Computed values

Formula & Symmetry & System & Method & Result \\
\hline
TaNbVWTe8 & Cm & - & PBEsol+DMFT & maximum PM-phase persistent d-shell moment 1.060 μB; max. instantaneous d moment 2.122 μB; effective mass enhancement 1.519 \\
tetragonal ZrMn$_2$Ge$_2$ & I4/mmm, No. 139 & (100) facet, d$_{slab}$ = 7.5 Å & PBEsol+DMFT & maximum PM-phase persistent d-shell moment 3.609 μB; max. instantaneous d moment 3.737 μB \\
tetragonal RhMg$_2$ & I4/mmm, No. 139 & (110) facet, d$_{slab}$ = 4.5 Å & PBEsol+DMFT & maximum PM-phase persistent d-shell moment 0.068 μB; max. instantaneous d moment 0.916 μB; effective mass enhancement 1.082 \\
Co2PdNiTe6 & R3 & neutral Co vacancy (next to 1 Pd and 6 Te), 30-atom cell & PBEsol+DMFT & maximum PM-phase persistent d-shell moment 0.252 μB; max. instantaneous d moment 1.379 μB \\
SrV4O10 & P-1 & - & PBEsol+DMFT & maximum PM-phase persistent d-shell moment 0.900 μB; max. instantaneous d moment 1.597 μB \\
orthorhombic RuTi$_3$ & Cmcm, No. 63 & (010) facet, d$_{slab}$ = 4.4 Å & PBEsol+DMFT & maximum PM-phase persistent d-shell moment 0.215 μB; max. instantaneous d moment 1.699 μB; effective mass enhancement 1.191 \\
tetragonal Bi$_2$Fe & I4/mcm, No. 140 & (101) facet, d$_{slab}$ = 8.7 Å & PBEsol+DMFT & maximum PM-phase persistent d-shell moment 2.258 μB; max. instantaneous d moment 2.532 μB \\
tetragonal Al$_3$CoIr$_2$ & P4/mmm, No. 123 & neutral antisite Co on the Ir sublattice, supercell of 24 atoms & PBEsol+DMFT & maximum PM-phase persistent d-shell moment 0.276 μB; max. instantaneous d moment 1.367 μB \\
orthorhombic CoFe$_3$Mn & Imm2, No. 44 & (010) facet, d$_{slab}$ = 7.0 Å & PBEsol+DMFT & maximum PM-phase persistent d-shell moment 3.227 μB; max. instantaneous d moment 3.464 μB \\
trigonal In$_2$VZr$_3$C$_2$ & P3m1, No. 156 & P-on-C substitution (next to 3 V and 3 Zr), 1 out of 8 & PBEsol+DMFT & maximum PM-phase persistent d-shell moment 0.856 μB; max. instantaneous d moment 2.043 μB \\
cubic RuBa$_2$LiO$_6$ & Fm-3m, No. 225 & Sr-on-Ba substitution, 1 out of 8 & PBEsol+DMFT & maximum PM-phase persistent d-shell moment 0.456 μB; max. instantaneous d moment 1.744 μB \\
La2MnAu3Ge4 & P-4m2 & neutral Ge-on-Au antisite (4-fold site), 30-atom cell & PBEsol+DMFT & maximum PM-phase persistent d-shell moment 3.554 μB; max. instantaneous d moment 3.693 μB \\
monoclinic V$_2$TiSe$_6$ & C2/m, No. 12 & free-standing 2D crystal, 1 ML & PBEsol+DMFT & maximum PM-phase persistent d-shell moment 0.855 μB; max. instantaneous d moment 1.985 μB; effective mass enhancement 1.797 \\
trigonal Cr$_2$Se$_3$ & P-31c, No. 163 & Zn-on-Cr substitution (site 2 of 3), 1 out of 16 & PBEsol+DMFT & maximum PM-phase persistent d-shell moment 3.118 μB; max. instantaneous d moment 3.361 μB \\
rhombohedral CrTi$_4$N$_5$ & R-3m, No. 166 & neutral missing Ti atom (site 1 of 2), supercell of 40 atoms & PBEsol+DMFT & maximum PM-phase persistent d-shell moment 2.016 μB; max. instantaneous d moment 2.499 μB \\
rhombohedral Co$_4$SrO$_8$ & R-3m, No. 166 & - & PBEsol+DMFT & maximum PM-phase persistent d-shell moment 0.646 μB; max. instantaneous d moment 1.412 μB \\
tetragonal AuPd$_2$Mn & P4/mmm, No. 123 & Mg-on-Mn substitution, 12.5% Mg-doped & PBEsol+DMFT & maximum PM-phase persistent d-shell moment 4.089 μB; max. instantaneous d moment 4.168 μB \\
Co$_2$AsTe$_2$ & - & Al-on-As substitution in a sheet, 1 out of 7 & PBEsol+DMFT & maximum PM-phase persistent d-shell moment 0.116 μB; max. instantaneous d moment 1.366 μB \\
hexagonal BiMnMg$_{14}$ & P-6m2, No. 187 & neutral interstitial Mn, supercell of 32 atoms & PBEsol+DMFT & maximum PM-phase persistent d-shell moment 3.354 μB; max. instantaneous d moment 3.497 μB \\
monoclinic Ni$_6$PdFe$_2$ & C2/m, No. 12 & - & PBEsol+DMFT & maximum PM-phase persistent d-shell moment 2.534 μB; max. instantaneous d moment 2.754 μB \\
monoclinic NiPtFe & C2, No. 5 & - & PBEsol+DMFT & maximum PM-phase persistent d-shell moment 2.649 μB; max. instantaneous d moment 2.853 μB \\
tetragonal Al$_3$FeMn$_2$ & P4/mmm, No. 123 & (101) facet, d$_{slab}$ = 10.8 Å & PBEsol+DMFT & maximum PM-phase persistent d-shell moment 3.599 μB; max. instantaneous d moment 3.727 μB \\
CdCoOS & P4/nmm & (100) surface, 11.2 Å film & PBEsol+DMFT & maximum PM-phase persistent d-shell moment 2.628 μB; max. instantaneous d moment 2.696 μB \\
tetragonal Ga$_4$V$_2$Zr & I4/mmm, No. 139 & - & PBEsol+DMFT & maximum PM-phase persistent d-shell moment 0.227 μB; max. instantaneous d moment 1.906 μB; effective mass enhancement 1.241 \\